First-principles data

m-hafnia, complex formed by Al on the Hf site and Ta on the Hf site, charge +1, spin 1/2, about C1 symmetry, nucleus: Hf with 7 O at 2.03 to 2.28 Å, 2.28 Å from the atom with the most spin | HSE06 (remark: a lower, rearranged state exists; the isotropic part lacks core polarization) | principal ¹⁷⁷Hf hyperfine value (smallest in size) -13.5 MHz | principal ¹⁷⁷Hf hyperfine value (middle in size) -14.2 MHz | principal ¹⁷⁷Hf hyperfine value (largest in size) -16.1 MHz